[rev-vdW-DF2 on r2SCAN+rVV10 geometries] isolated Bi atom on free-standing monolayer 1H-MoS2 containing a tilt grain boundary of misorientation angle 21.8° made of 5- and 7-membered rings with S-S homoelemental bonds (remark: not checked against measurements; assumes that the spin changes freely): activation energy for penetration of the sheet from the site where it lands = 2.31 eV
[HSE06] hexagonal BaAu2 in P6/mmm, #191, r2SCAN-relaxed structure: average Fermi velocity = 9.62 ×10⁵ m/s
[r2SCAN + defect scattering theory] orthorhombic PdSi in Pnma, #62, Pd on the Si site (Pd(Si)) (remark: not checked against measurements): direction-averaged residual resistivity per atomic percent in the dilute limit = 15.2 μΩ cm per at.%, a-axis residual resistivity per atomic percent in the dilute limit = 10.1 μΩ cm per at.%, dρ_0,b/dc (c → 0) = 16.6 μΩ cm per at.%, Δρ0,c per at.% in the dilute limit = 19.0 μΩ cm per at.%
[transition-state theory on r2SCAN+rVV10] otherwise hydrogen-terminated Si(110) surface, reaction SiH4(g) → SiH3* + H* (dissociative adsorption; SiH3 goes to the Ge atom and H to the Si atom) at two bonded surface atoms (bare Si and bare Ge), cell cross-section 1.25 nm² parallel to the surface (remark: this method missed its lab check on barriers): common logarithm of the rate constant in s⁻¹ for the adsorbed reactant to cross the barrier at 800 °C = 10.0
[harmonic transition-state theory on RPBE//rev-vdW-DF2] the reaction NH3* → NH2* + H* on Ni(111): log10 of the rate constant of the forward reaction in s⁻¹ at 200 °C = -1.5, log10 of the rate constant of the forward reaction in s⁻¹ at 300 °C = 0.9, log10 of the rate constant of the forward reaction in s⁻¹ at 400 °C = 2.6, base-10 logarithm of the per-site reverse rate constant in s⁻¹ at 300 °C and unit coverages = 2.8, log10 of the reaction probability per incident gas molecule at 300 °C = -10.9
[HSE06 on r2SCAN geometries] amorphous In-Ga-Zn oxide (In:Ga:Zn = 1:1:4), Zn atom (bonded to 4 O; 3.93 Å from the defect) at an O vacancy (charge 0; the missing O was bonded to 1 Ga and 2 Zn; nearest metals Ga at 1.5 Å, Zn at 1.7 Å, Zn at 1.7 Å, Zn at 3.4 Å and Zn at 3.4 Å) (remark: such values missed their lab check; a learned potential made the glass): zinc-67 quadrupolar coupling C_Q = -20.1 MHz
[r²SCAN] amorphous InGaZnO4, O atom (bonded to 3 In and 1 Zn; 3.41 Å from the defect) at an O vacancy (charge 0; the missing O was bonded to 2 Ga and 1 Zn; nearest metals Ga at 1.6 Å, Ga at 1.6 Å, Zn at 2.0 Å, Zn at 3.8 Å and In at 3.8 Å) (remark: not checked against measurements; a learned potential made the glass; with the core hole its sign may differ): initial-state oxygen 1s core-electron binding energy minus its mean value in the film without defects = 0.38 eV, O 1s binding energy shift without final-state effects, relative to the same atom in the absence of the defect = 0.08 eV
[RPBE on rescaled r2SCAN geometries] cubic Ir in Fm-3m, #225, P bound to a monovacancy, P neighboring 12 Ir, incl. vacancy formation, μ_P from PH3 with H2 as product (remark: not checked against measurements): dissolution energy neglecting zero-point vibrations = 1.28 eV, ΔE_sol (with r2SCAN ZPE correction) = 1.08 eV
[r2SCAN+rVV10] α-PbO2-type TiO2 with 1 Ga for Ti and 1 V for Ti in 8 formula units, lowest arrangement found, stress-free, space group P1 (remark: not checked against measurements; the α-PbO2-type cell's phonons weren't tested): average bond length at the Ti sites = 1.934 Å, effective CN of Ti atoms = 5.4, average bond length at the V sites = 1.805 Å, effective CN of V atoms = 4.5, average bond length at the Ga sites = 1.977 Å, effective CN of Ga atoms = 5.9
[RPBE//r2SCAN+rVV10] clean (0001) facet of Ru, inhibitor layer of HCOOH (bound by HCOOH → CHO2* + ½ H2), cell footprint 1.57 nm² (remark: r2SCAN+rVV10 missed its lab check on layers' densities and losses): reaction energy per molecule for raising the grafting density from 0 to 0.6 nm⁻² = -0.58 eV, reaction energy per molecule for raising the grafting density from 0.6 to 1.3 nm⁻² = -0.52 eV, reaction energy per molecule for raising the grafting density from 1.3 to 2.5 nm⁻² = -0.53 eV, reaction energy per molecule for raising the grafting density from 2.5 to 3.2 nm⁻² = -0.54 eV, reaction energy per molecule for raising the grafting density from 3.2 to 4.4 nm⁻² = -0.38 eV, reaction energy per molecule for raising the grafting density from 4.4 to 5.1 nm⁻² = -0.47 eV
[PBEsol] amorphous SiO2 surface model (OH coverage = 4.1 nm⁻²), band of the bend of OH bonded to Si (mixed with the Si-O stretch of OH bonded to Si; motion of the slab's own bonds; the higher in wavenumber of 2 such; one mode per cell) at the reacting site before the step O-H* + SiHCl3 → O-SiHCl2* + HCl, cell covering 1.5 square nanometres (remark: not checked against measurements; one small patch, and a learned potential made the glass; less sure, as it couples to atoms that were held; rough, from few k-points): IR band intensity per simulation cell (sum over both field directions parallel to the surface) = 280 km/mol
[r²SCAN] amorphous InGaZnO_x (In/Ga/Zn molar ratio 1/1/2), Zn atom (bonded to 5 O; 3.92 Å from the defect) at an O vacancy holding one H (charge +1; as H on metal; the missing O was bonded to 2 In and 2 Zn; nearest metals In at 1.9 Å, Zn at 2.5 Å, In at 2.6 Å, Zn at 3.0 Å and Zn at 3.4 Å) (remark: not checked against measurements; a learned potential made the glass; without the cell's charged background, about 0.2 eV higher per unit of positive charge; with the core hole its sign may differ): initial-state zinc 1s core-electron binding energy minus its mean value in the film without defects = 0.10 eV, Zn 1s binding energy shift without final-state effects, relative to the same atom in the absence of the defect = 0.11 eV
[B3LYP-D4/C-PCM] the transition state in the aqueous cleavage of the In-O bond of InF2(H2O)-OIn(OH)2(H2O) (a cluster model of In2O3) by water, 3 further explicit waters, in pure water, hydrolysis; at this point: In-O breaks: In-O bond distance (bond to the leaving group) = 3.045 Å, magnitude of the imaginary frequency ν‡ = 95 cm-1
[scalar-relativistic r2SCAN] an isolated pair of neutral Ni and Pd atoms, lowest electronic state found, spin-unrestricted (remark: spin-contaminated, so the true ground state's may differ): N↑ − N↓ at 0.5 Å separation = 0.00, N↑ − N↓ at 1.1 Å separation = 0.00, N↑ − N↓ at 1.2 Å separation = 0.00
[r2SCAN+rVV10] Pca2_1 ZrO2 (001) slab in vacuum (6 cation layers), polar axis c, with 1 × (O added as a peroxide) on each face per 27 Å² cell, faces named by its polarization as cut (remark: not checked against measurements; the film left that phase as it relaxed, and what it became depends on the search): mean bond length of peroxide O bound to 2 cations (at the polarization's negative face) = 2.24 Å, mean Bader charge of peroxide O bound to 2 cations (at the polarization's negative face) = -0.70 e
[r²SCAN] C at the coincidence boundary between Ir (111) and TiN (001), solute coverage 1 atom per 1.02 nm², 16:11 coincidence cell, 4.3° rotation, TiN strained 3.6% and 0.3% (remark: not checked against measurements; an idealized interface, with no sites tried inside the TiN): energy change on moving the solute from an interstitial site in bulk Ir to the most stable segregation site = -2.31 eV
[binary-encounter-Bethe (BEB) theory on Hartree-Fock orbitals with an ωB97M-V threshold] gaseous NiOBr, name: bromooxonickel (remark: not checked against measurements; its ionization threshold is unsure; Hartree-Fock's electronic state may differ from DFT's): electron-impact TICS at 100 eV = 7.76 Å², electron-impact TICS at 200 eV = 6.43 Å², electron-impact TICS at 500 eV = 4.04 Å², electron-impact TICS at 1000 eV = 2.55 Å²
[RPBE on r2SCAN geometries] rearranged amorphous Si3N4 with F and NH, one impact of a neutral 25 eV Ar atom, incident along the normal, aimed at a point 0.1 Å from the middle of the widest gap between the top atoms, on a line that passes 0.24 Å from H 1.7 Å below the top and 0.37 Å from N 2.5 Å below the top, slab at 0 K, at the moment of the greatest force on the projectile (remark: not checked against measurements; one trajectory, not a mean; a learned potential made the glass): potential energy change ΔE_pot from the resting slab and far-off projectile = 8.60 eV
[r2SCAN+rVV10] Mo(110) whose terrace holds 0.9 Br atoms per nm², etch step *Mo + *Br → MoBr(g) (the Mo is an adatom, and takes Br from the terrace), simulation cell with a 1.12 nm² cross-section parallel to the surface: change in zero-point energy from initial state to transition state = -0.01 eV
[DD-r2SCAN] GaN, interstitial N (N(i)), net spin moment: 1 μB for charge 0, 0 μB for charge -1 (remark: such values missed their lab check): Franck–Condon energy EFC in final charge state 0, from the ground-state geometry of initial charge state -1 = 0.75 eV, electron–phonon coupling strength (Huang–Rhys factor) in charge state 0, from the geometry of charge state -1 = 14, 1D effective phonon energy ħΩ, charge 0, 0/-1 CCD = 48 meV, Franck–Condon energy EFC in final charge state -1, from the ground-state geometry of initial charge state 0 = 0.74 eV, electron–phonon coupling strength (Huang–Rhys factor) in charge state -1, from the geometry of charge state 0 = 14, 1D effective phonon energy ħΩ, charge -1, 0/-1 CCD = 47 meV
[r2SCAN + T-matrix and Boltzmann transport] C in Fd-3m, S on C's site, charge +2, no free-carrier scattering, 1e20 defects/cm³ (remark: this method missed its lab check on dopants that give free carriers): κL at 200 K = 2050 W/m·K, κL at 400 K = 721 W/m·K, κL at 600 K = 546 W/m·K
[HSE06+D3(BJ)//r2SCAN+rVV10] W_n cluster (n = 4) adsorbed on a 1T-phase HfS2 monolayer, best structure from the search, no reaction with the substrate (remark: the same calculation in r2SCAN+rVV10 missed its lab check; rests on an intact structure that is metastable against reacting with the surface): energy gain per atom on clustering of isolated adatoms (positive if clustering is favourable) = 0.44 eV, Eb/n relative to isolated gas-phase atoms (positive = bound) = 4.92 eV, energy cost of dividing into two surface-bound clusters with 2 and 2 atoms = 3.83 eV
[r2SCAN-D4//ωB97X-D3(BJ)] gaseous GaMe2(iBu), name: isobutyldimethylgallium (remark: this method's mean absolute error is over its lab check's limit): vertical ionisation energy (VIE) = 8.59 eV
[r2SCAN + Boltzmann transport with electron-phonon scattering] trigonal SrGe2 in P-3m1, #164 (remark: this method missed its lab check): a-axis phonon-limited resistivity at 295 K = 44.1 μΩ·cm, ρph along the c axis at 295 K = 121 μΩ·cm, 295 K lattice-scattering resistivity ρph (harmonic mean over the three principal axes) = 55.9 μΩ·cm, electron mean free path λ at 295 K, from the ρλ product and the phonon-limited resistivity = 19.6 nm
[LAK on r2SCAN geometries] a-In-Zn-O (cation ratio In:Zn = 1:5), O atom (bonded to 3 In and 1 Zn at 2.10 to 2.35 Å), quenched structure 1, no defects (remark: such values missed their lab check; a learned potential made the glass): ¹⁷O C_Q = 2.43 MHz
[HSE06] F occupying the oxygen site in amorphous 4:2:3 In-Ga-Zn oxide, mean value over the sites (remark: a learned potential made the glass; not checked against measurements; the sites that gave a value needn't be typical): O vacancy filling energy relative to ½F2 (q = +2 empty, q = +1 filled, EF at the CBM, negative if exothermic) = -4.35 eV
[B3LYP-D4/C-PCM] Ge(GeH3)3-H + H2O2 reaction (Ge–H oxidation, aqueous, Ge cluster model), 3 additional explicit water molecules, 1 M etchant, single-step oxidation (remark: this method missed its lab check; B3LYP-D4 and ωB97M-V disagree, so the saddle may be misplaced; ωB97M-V's barriers for Ge and SiGe are far above those from measured etch rates): rise in G at 25 °C evaluated between the same two points as the ωB97M-V barrier = 108.8 kJ/mol
[rev-vdW-DF2] SiH2I adsorbed on silicon-terminated CoSi2(111) after deposition of 16.1 at./nm² of silicon, 1.12 nm² of surface per periodic cell: shortest Si_ads–Si_surf distance = 2.36 Å, Si–H bond length in the adsorbate = 1.49 Å, Si–I bond length in the adsorbate = 2.47 Å
[r2SCAN molecular dynamics] initially bare Cu(111), after adding 9.1 Cl per nm², one impact of a neutral 50 eV Ar atom, incident along the normal, aimed at a point 0.1 Å from the middle of the widest gap between the top atoms, on a line that passes 0.09 Å from Cu 0.5 Å below the top and 1.39 Å from Cu 2.5 Å below the top, slab at 0 K, depths below the host's highest atom, negative above it (remark: the pseudopotentials make the closest collision's repulsion too high; one trajectory, not a mean): E_kin of the projectile at 0.8 fs = 50.06 eV, E_kin of the projectile at 5 fs = 50.02 eV, E_kin of the projectile at 9.2 fs = 49.81 eV, E_kin of the projectile at 13.4 fs = 48.78 eV, E_kin of the projectile at 17.8 fs = 35.40 eV, E_kin of the projectile at 20.9 fs = 5.26 eV
[r2SCAN+rVV10 with HSE06 band edges] antimonselite (Sb2Se3), Na dopant on a Sb site (Na(Sb)), at the 4c position, 6 × Se at ⟨d⟩ = 2.95 Å (remark: a further charge may be stable): most positive stable charge state = 0.00 e, q_min (lowest stable charge state) = -2 e
[PBEsol on HSE06 geometries] diamond cubic Si in Fd-3m, Sn on Si's site next to interstitial H, charge 0, spin 1/2, about C3v symmetry, nucleus: Sn with 4 Si at 2.55 to 2.83 Å, part of the defect and with the most spin (remark: this charge is never the stable one; sensitive to the k-mesh; the isotropic part lacks core polarization): ¹¹⁹Sn isotropic hyperfine parameter = -994 MHz, ¹¹⁹Sn dipolar hyperfine coupling T (A∥ = a_iso + 2T) = -172 MHz
[detailed balance with unit sticking on r2SCAN+rVV10//rev-vdW-DF2] Si-terminated hexagonal MoSi2(10-11) with adsorbed CH2CHCCH (remark: the same calculation in rev-vdW-DF2 missed its lab check on binding energies): desorption rate constant at 200 °C, log10(k/s⁻¹) = -21.6, desorption rate constant at 300 °C, log10(k/s⁻¹) = -14.3, desorption rate constant at 400 °C, log10(k/s⁻¹) = -9.2